Relaxed structures from a DFT study of In on Ga's site at the P core of the perfect 60° dislocation in GaP (F-43m)

They can include metastable forms and reference structures, such as a clean host or a free molecule. Learned potentials proposed many of the starting structures, and made any amorphous part.

The defect in the dipole's cell (Ga287InP288, charge +2), relaxed in r2SCAN:
576
Lattice="18.2202 -18.9769 -0.8794 21.7806 18.9769 0.4988 0 0 15.4207" pbc="T T T"
P 23.852 -0.413 -0.223
P 22.119 -3.563 -0.002
Ga 17.621 -2.764 -0.023
Ga 24.339 -2.757 0.005
P 20.068 -6.72 0.14
Ga 22.287 -5.933 0.122
P 15.466 -3.606 0.059
P 19.839 -16.209 0.192
Ga 15.498 -15.419 0.244
Ga 22.122 -15.408 0.191
P 22.294 -13.037 0.218
Ga 24.568 -12.275 0.235
Ga 17.865 -12.25 0.243
P 17.907 -9.887 0.243
P 24.621 -9.878 0.213
Ga 20.123 -9.088 0.201
P 26.879 -6.644 0.19
Ga 15.64 -5.954 0.195
P 29.166 -3.293 0.176
P 10.668 -0.649 0.242
P 15.65 -13.059 0.302
Ga 26.874 -9.066 0.253
Ga 29.134 -5.756 0.255
Ga 13.528 -9.123 0.354
P 13.472 -6.794 0.352
Ga 11.189 -2.92 0.372
P 11.331 -9.897 0.482
Ga 31.621 -2.635 0.47
Ga 9.111 -6.129 0.586
P 38.886 -0.419 0.636
P 6.888 -6.783 0.694
P 9.1 -3.84 0.712
P 32.246 -0.313 0.707
Ga 34.556 0.423 0.666
Ga 4.972 -2.759 0.845
P 35.058 2.758 0.805
Ga 33.121 6.767 0.923
P 5.478 -0.441 1.034
Ga 7.794 0.268 1.04
Ga 1.161 0.422 1.011
Ga 30.907 3.811 0.965
P 30.896 6.106 1.024
P 8.326 2.592 1.105
P 28.75 3.004 1.122
Ga 28.671 9.88 1.124
P 10.876 5.883 1.213
Ga 26.501 6.807 1.2
P 13.142 9.105 1.234
P 26.464 9.132 1.218
In 10.861 3.273 1.25
P 24.34 5.949 1.311
Ga 13.135 6.689 1.284
P 19.876 9.079 1.333
Ga 15.396 9.887 1.305
Ga 22.091 9.884 1.308
P 22.147 12.246 1.337
P 15.456 12.277 1.311
Ga 24.361 13.062 1.298
P 15.63 2.73 1.416
Ga 17.845 3.545 1.443
Ga 24.47 3.599 1.37
P 17.697 5.915 1.363
Ga 19.915 6.712 1.359
Ga 17.725 13.038 1.353
P 17.919 15.407 1.414
P 24.529 15.418 1.379
Ga 20.202 16.214 1.421
P 13.867 -0.507 1.499
P 22.319 2.751 1.458
Ga 16.021 0.375 1.594
P 20.528 -0.42 1.679
P 27.161 -0.34 1.704
Ga 22.701 0.405 1.665
P 18.754 -3.569 1.927
Ga 20.948 -2.768 1.896
P 25.573 -3.51 1.976
Ga 14.35 -2.802 1.966
Ga 27.83 -2.656 2.032
Ga 29.073 0.868 1.965
Ga 18.775 -15.405 2.127
Ga 21.19 -12.244 2.146
P 21.243 -9.872 2.132
Ga 23.484 -9.088 2.13
P 16.746 -6.74 2.125
P 23.448 -6.706 2.066
Ga 18.939 -5.931 2.058
Ga 25.685 -5.894 2.094
P 16.532 -16.232 2.161
P 18.949 -13.041 2.165
Ga 14.598 -12.242 2.242
P 27.991 -9.893 2.208
Ga 16.811 -9.095 2.174
P 30.267 -6.611 2.213
P 14.615 -9.901 2.269
Ga 12.376 -6.034 2.293
P 12.256 -3.715 2.277
Ga 10.23 -9.16 2.431
Ga 32.557 -5.884 2.354
P 32.714 -3.496 2.406
P 10.204 -6.855 2.489
Ga 35.06 -2.753 2.466
Ga 5.846 -5.969 2.644
P 35.569 -0.417 2.584
Ga 37.853 0.402 2.572
Ga 8.145 -2.967 2.676
Ga 31.362 0.691 2.677
P 5.935 -3.632 2.75
Ga 34.099 3.643 2.751
P 34.175 5.971 2.831
P 2.193 -0.398 2.935
P 31.898 2.963 2.864
P 8.757 -0.702 2.995
Ga 4.477 0.415 2.968
P 4.971 2.754 3.008
Ga 29.806 6.836 2.974
P 29.775 9.144 3.03
Ga 7.307 3.479 3.05
Ga 27.654 3.762 3.07
P 7.46 5.875 3.051
P 27.61 6.072 3.111
Ga 9.741 6.66 3.131
Ga 12.009 9.932 3.144
P 14.307 5.893 3.234
Ga 23.232 6.737 3.242
P 16.523 9.083 3.241
P 23.187 9.092 3.229
Ga 25.381 9.91 3.161
P 25.416 12.252 3.21
P 12.252 2.575 3.311
P 25.575 2.803 3.304
Ga 14.449 3.505 3.323
P 21.041 5.922 3.291
Ga 16.546 6.701 3.277
Ga 18.762 9.869 3.26
P 18.826 12.241 3.278
Ga 21.066 13.042 3.274
P 21.26 15.406 3.34
Ga 23.504 16.238 3.321
Ga 12.669 0.229 3.358
P 19.007 2.75 3.396
Ga 21.196 3.561 3.37
P 17.196 -0.423 3.567
P 23.851 -0.413 3.632
Ga 19.375 0.396 3.57
Ga 25.985 0.478 3.587
Ga 17.62 -2.763 3.833
P 15.464 -3.603 3.915
P 22.119 -3.563 3.853
Ga 24.339 -2.757 3.86
P 20.067 -6.72 3.995
P 26.878 -6.64 4.048
Ga 22.287 -5.933 3.978
P 29.166 -3.293 4.032
P 19.834 -16.209 4.052
Ga 15.498 -15.418 4.1
Ga 22.115 -15.407 4.056
P 22.293 -13.036 4.075
Ga 24.568 -12.274 4.091
Ga 17.864 -12.249 4.099
P 17.906 -9.887 4.098
P 24.621 -9.877 4.069
Ga 20.123 -9.088 4.056
Ga 26.873 -9.06 4.115
Ga 15.638 -5.952 4.05
Ga 29.134 -5.756 4.111
P 10.669 -0.668 4.089
P 15.649 -13.059 4.158
Ga 13.528 -9.123 4.209
P 13.471 -6.794 4.207
Ga 11.188 -2.934 4.223
P 11.33 -9.897 4.337
Ga 31.621 -2.635 4.326
Ga 9.109 -6.133 4.442
P 6.886 -6.785 4.549
P 38.885 -0.42 4.493
Ga 34.556 0.423 4.522
P 9.097 -3.845 4.568
P 32.246 -0.313 4.563
Ga 4.982 -2.748 4.7
P 35.057 2.758 4.661
Ga 30.907 3.811 4.82
Ga 33.121 6.767 4.778
P 5.515 -0.428 4.889
Ga 7.858 0.308 4.899
Ga 1.161 0.422 4.869
P 30.896 6.106 4.879
P 8.484 2.634 4.96
P 28.75 3.004 4.977
Ga 28.67 9.878 4.979
Ga 10.922 3.326 5.123
P 10.881 5.779 5.068
Ga 13.128 6.662 5.139
Ga 26.501 6.806 5.055
P 13.134 9.087 5.09
P 26.464 9.131 5.073
Ga 24.47 3.599 5.225
P 17.699 5.917 5.218
P 24.34 5.949 5.166
Ga 19.916 6.714 5.215
P 19.877 9.081 5.188
Ga 15.39 9.877 5.16
Ga 22.093 9.885 5.163
P 22.149 12.248 5.193
P 15.452 12.27 5.166
Ga 17.723 13.035 5.208
Ga 24.364 13.066 5.153
P 24.537 15.423 5.234
P 15.648 2.732 5.285
P 22.319 2.752 5.313
Ga 17.858 3.548 5.307
P 17.917 15.404 5.269
Ga 20.201 16.213 5.277
P 13.881 -0.515 5.376
P 20.529 -0.42 5.535
Ga 16.032 0.376 5.454
Ga 22.701 0.405 5.52
P 27.161 -0.34 5.559
P 18.755 -3.569 5.782
P 25.572 -3.509 5.832
Ga 14.354 -2.811 5.83
Ga 20.948 -2.768 5.751
Ga 29.072 0.868 5.819
P 23.448 -6.706 5.921
Ga 18.938 -5.931 5.913
Ga 27.83 -2.656 5.887
P 16.53 -16.232 6.018
Ga 18.773 -15.405 5.985
P 18.949 -13.041 6.021
Ga 21.19 -12.243 6.001
P 21.242 -9.871 5.987
Ga 16.81 -9.094 6.029
Ga 23.483 -9.088 5.986
P 16.745 -6.739 5.979
Ga 25.684 -5.893 5.95
Ga 14.598 -12.241 6.097
P 14.615 -9.901 6.124
P 27.996 -9.914 6.054
P 30.267 -6.615 6.068
Ga 12.376 -6.036 6.149
P 12.255 -3.718 6.133
Ga 32.556 -5.886 6.208
Ga 10.23 -9.161 6.286
P 10.204 -6.856 6.345
P 32.713 -3.498 6.261
Ga 35.059 -2.754 6.322
P 35.568 -0.418 6.439
Ga 37.852 0.402 6.428
Ga 5.846 -5.968 6.499
Ga 8.143 -2.967 6.531
Ga 31.362 0.691 6.532
P 5.933 -3.631 6.606
Ga 34.097 3.643 6.605
P 31.897 2.963 6.719
P 34.175 5.971 6.686
P 2.203 -0.398 6.788
Ga 4.492 0.416 6.815
Ga 29.806 6.835 6.829
P 8.752 -0.702 6.855
P 5.003 2.753 6.851
Ga 7.357 3.478 6.884
Ga 27.655 3.762 6.925
P 7.464 5.874 6.905
P 29.775 9.144 6.886
P 27.61 6.072 6.966
Ga 9.749 6.631 6.975
Ga 12.008 9.926 6.997
Ga 25.381 9.911 7.016
P 12.179 2.622 7.079
P 14.307 5.891 7.09
P 21.042 5.923 7.147
Ga 16.546 6.699 7.132
Ga 23.233 6.738 7.097
P 16.521 9.081 7.097
P 23.188 9.093 7.084
Ga 18.761 9.869 7.115
P 18.826 12.24 7.133
P 25.416 12.252 7.066
Ga 21.066 13.043 7.129
Ga 12.639 0.263 7.186
P 25.576 2.803 7.158
Ga 14.42 3.505 7.163
Ga 21.201 3.562 7.228
P 21.262 15.406 7.195
Ga 23.508 16.24 7.175
P 19.014 2.749 7.255
P 17.201 -0.423 7.426
Ga 19.38 0.396 7.427
Ga 25.985 0.478 7.442
P 23.852 -0.413 7.486
P 22.12 -3.563 7.708
Ga 17.623 -2.764 7.689
Ga 24.339 -2.755 7.715
P 20.067 -6.72 7.85
Ga 22.287 -5.933 7.832
P 15.467 -3.607 7.774
P 19.846 -16.209 7.902
Ga 22.134 -15.41 7.9
P 22.296 -13.038 7.928
Ga 24.57 -12.277 7.945
P 24.621 -9.879 7.923
Ga 20.122 -9.087 7.911
P 26.879 -6.648 7.9
Ga 15.64 -5.955 7.907
P 29.166 -3.295 7.886
P 10.666 -0.669 7.939
Ga 15.494 -15.418 7.955
P 15.648 -13.059 8.013
Ga 17.863 -12.249 7.953
P 17.906 -9.887 7.952
Ga 26.877 -9.073 7.964
Ga 29.133 -5.759 7.965
Ga 13.528 -9.123 8.065
P 13.471 -6.794 8.063
Ga 11.188 -2.934 8.079
P 11.331 -9.898 8.193
Ga 31.62 -2.637 8.181
Ga 9.11 -6.132 8.297
P 38.889 -0.42 8.346
P 6.886 -6.784 8.404
P 9.096 -3.843 8.422
P 32.244 -0.314 8.418
Ga 34.554 0.423 8.377
P 35.055 2.757 8.516
Ga 4.982 -2.746 8.556
Ga 33.121 6.767 8.633
P 5.515 -0.426 8.745
Ga 1.167 0.422 8.72
Ga 30.907 3.811 8.676
P 30.896 6.106 8.735
Ga 7.856 0.308 8.759
P 8.484 2.634 8.819
P 28.75 3.004 8.832
Ga 28.671 9.879 8.834
P 10.879 5.78 8.925
Ga 26.502 6.807 8.91
P 13.133 9.086 8.945
P 26.464 9.132 8.929
Ga 10.909 3.33 8.95
P 24.341 5.95 9.021
Ga 13.127 6.662 8.996
P 19.876 9.08 9.043
Ga 15.389 9.876 9.016
Ga 22.092 9.885 9.019
P 22.149 12.247 9.048
P 15.452 12.269 9.021
Ga 24.364 13.066 9.008
P 15.631 2.731 9.127
Ga 24.473 3.6 9.081
P 17.698 5.916 9.073
Ga 19.916 6.713 9.07
Ga 17.723 13.034 9.063
P 17.918 15.404 9.124
P 24.536 15.423 9.089
Ga 20.202 16.213 9.131
P 13.869 -0.505 9.21
P 22.324 2.752 9.168
Ga 17.847 3.546 9.155
Ga 16.024 0.376 9.306
P 20.533 -0.421 9.39
P 27.161 -0.34 9.414
Ga 22.704 0.405 9.376
P 18.757 -3.571 9.637
Ga 20.95 -2.769 9.606
P 25.572 -3.51 9.685
Ga 14.349 -2.804 9.679
Ga 27.83 -2.656 9.741
Ga 29.072 0.868 9.675
Ga 18.773 -15.405 9.832
P 21.242 -9.871 9.841
Ga 23.483 -9.088 9.839
P 16.748 -6.744 9.834
P 23.448 -6.706 9.775
Ga 18.94 -5.933 9.769
Ga 25.685 -5.893 9.801
P 16.531 -16.232 9.869
P 18.949 -13.041 9.874
Ga 21.19 -12.243 9.853
P 27.996 -9.913 9.91
Ga 16.812 -9.097 9.884
P 30.267 -6.615 9.923
Ga 14.597 -12.241 9.953
P 14.615 -9.901 9.98
Ga 12.377 -6.034 10.005
P 12.255 -3.715 9.989
Ga 10.23 -9.161 10.141
Ga 32.556 -5.886 10.063
P 32.713 -3.498 10.115
P 10.205 -6.855 10.199
Ga 35.06 -2.754 10.176
P 35.568 -0.417 10.293
Ga 37.853 0.401 10.28
Ga 5.846 -5.968 10.354
Ga 8.143 -2.967 10.386
Ga 31.362 0.691 10.388
P 5.933 -3.63 10.461
Ga 34.097 3.643 10.461
P 34.175 5.971 10.542
P 2.202 -0.398 10.643
P 31.897 2.963 10.574
P 8.751 -0.7 10.714
Ga 4.49 0.417 10.67
P 5.001 2.754 10.707
Ga 7.355 3.479 10.74
Ga 29.806 6.836 10.684
P 29.775 9.144 10.741
Ga 27.655 3.762 10.781
P 7.463 5.875 10.761
P 27.611 6.072 10.822
Ga 9.748 6.631 10.833
P 12.176 2.619 10.897
P 14.306 5.89 10.946
P 23.188 9.093 10.939
Ga 12.008 9.926 10.852
Ga 25.381 9.911 10.871
P 25.416 12.253 10.921
Ga 12.634 0.259 11.028
P 25.577 2.803 11.015
Ga 14.417 3.503 11.012
P 21.042 5.922 11.002
Ga 16.545 6.698 10.988
Ga 23.233 6.738 10.952
P 16.521 9.08 10.952
Ga 18.761 9.868 10.97
P 18.826 12.24 10.988
Ga 21.066 13.042 10.984
P 21.262 15.406 11.05
Ga 23.507 16.24 11.03
P 19.014 2.749 11.102
Ga 21.2 3.562 11.079
P 17.2 -0.425 11.276
P 23.853 -0.414 11.343
Ga 19.378 0.395 11.279
Ga 25.986 0.478 11.298
Ga 17.623 -2.765 11.542
P 15.47 -3.612 11.62
P 22.12 -3.563 11.564
Ga 24.339 -2.757 11.57
Ga 22.116 -15.407 11.746
P 20.068 -6.721 11.705
Ga 22.287 -5.933 11.688
P 29.166 -3.293 11.741
P 19.835 -16.209 11.753
Ga 15.498 -15.419 11.809
P 22.293 -13.036 11.781
Ga 17.865 -12.25 11.808
Ga 24.568 -12.274 11.8
P 17.907 -9.888 11.809
P 24.62 -9.877 11.777
Ga 20.123 -9.089 11.766
Ga 26.873 -9.061 11.813
P 26.878 -6.641 11.752
Ga 15.641 -5.959 11.759
Ga 29.134 -5.756 11.819
P 10.667 -0.664 11.8
P 15.65 -13.059 11.867
Ga 13.528 -9.122 11.92
P 13.471 -6.793 11.919
Ga 11.189 -2.93 11.936
P 11.33 -9.897 12.048
Ga 31.621 -2.635 12.035
Ga 9.11 -6.132 12.151
P 38.885 -0.42 12.2
Ga 34.556 0.423 12.231
P 6.886 -6.784 12.259
P 9.098 -3.844 12.276
P 32.246 -0.313 12.272
Ga 4.981 -2.748 12.412
P 35.057 2.757 12.371
Ga 30.907 3.811 12.531
Ga 33.121 6.768 12.489
P 5.511 -0.428 12.601
Ga 7.851 0.309 12.616
Ga 1.16 0.422 12.572
P 30.896 6.107 12.59
P 8.479 2.634 12.676
P 28.75 3.004 12.688
Ga 28.67 9.879 12.689
Ga 10.917 3.326 12.777
P 10.879 5.78 12.782
Ga 26.501 6.806 12.765
P 13.134 9.086 12.8
P 26.464 9.131 12.784
Ga 24.47 3.599 12.936
P 17.699 5.916 12.928
P 24.34 5.949 12.876
Ga 13.127 6.662 12.851
Ga 19.916 6.714 12.925
P 19.877 9.08 12.898
Ga 15.389 9.877 12.871
Ga 22.092 9.885 12.873
P 22.149 12.247 12.903
P 15.452 12.27 12.876
Ga 17.723 13.034 12.918
Ga 24.363 13.066 12.863
P 24.536 15.423 12.945
P 13.881 -0.527 13.046
P 15.646 2.729 12.97
P 22.32 2.751 13.023
Ga 17.856 3.546 13.003
P 17.917 15.404 12.979
Ga 20.2 16.213 12.985
P 20.529 -0.421 13.245
Ga 16.025 0.373 13.157
Ga 22.701 0.405 13.231
P 27.162 -0.34 13.27
P 18.756 -3.57 13.493
P 25.573 -3.51 13.541
Ga 14.356 -2.817 13.526
Ga 20.948 -2.769 13.461
Ga 29.073 0.868 13.53
P 23.448 -6.706 13.631
Ga 18.939 -5.932 13.624
Ga 27.83 -2.656 13.597
P 16.532 -16.232 13.726
Ga 18.775 -15.405 13.69
P 18.95 -13.041 13.73
Ga 21.19 -12.244 13.709
P 21.243 -9.872 13.697
Ga 16.812 -9.095 13.74
Ga 23.484 -9.089 13.695
P 16.747 -6.741 13.69
Ga 25.685 -5.894 13.658
Ga 14.598 -12.242 13.807
P 14.616 -9.901 13.834
P 27.992 -9.894 13.756
P 30.267 -6.61 13.777
P 12.256 -3.712 13.846
Ga 12.375 -6.032 13.861
Ga 32.557 -5.883 13.918
Ga 10.23 -9.16 13.997
P 32.714 -3.496 13.97
Ga 35.06 -2.753 14.031
P 10.204 -6.854 14.054
P 35.569 -0.417 14.149
Ga 37.853 0.402 14.137
Ga 5.846 -5.969 14.209
Ga 8.146 -2.968 14.239
Ga 31.363 0.691 14.242
P 5.935 -3.631 14.316
Ga 34.099 3.643 14.316
P 31.898 2.963 14.429
P 34.175 5.971 14.397
P 2.191 -0.398 14.496
Ga 4.475 0.415 14.518
Ga 29.806 6.836 14.54
P 8.754 -0.704 14.568
P 4.971 2.754 14.551
Ga 7.307 3.48 14.573
Ga 27.654 3.762 14.636
P 7.46 5.877 14.614
P 29.775 9.144 14.596
P 12.243 2.576 14.668
P 27.61 6.072 14.677
Ga 9.742 6.66 14.677
Ga 12.009 9.933 14.705
Ga 25.381 9.91 14.726
P 14.305 5.891 14.802
Ga 16.545 6.699 14.842
Ga 23.232 6.737 14.807
P 16.522 9.082 14.807
P 23.187 9.092 14.794
Ga 18.761 9.868 14.825
P 18.826 12.24 14.843
P 25.416 12.252 14.776
Ga 21.065 13.042 14.839
Ga 12.646 0.228 14.859
P 25.575 2.803 14.869
Ga 14.439 3.502 14.853
Ga 21.196 3.561 14.936
P 21.041 5.922 14.857
P 21.26 15.406 14.905
Ga 23.504 16.238 14.884
P 19.008 2.749 14.96
P 17.196 -0.423 15.133
Ga 19.375 0.396 15.135
Ga 25.985 0.478 15.153
